First-principles data

Compound  Space group  Method  Calculated band gap [eV]
Mg3BN3  P4/mmm, tetragonal  LDA  0.29
YRh2Zn2  P4/mbm, tetragonal  PBEsol  0.00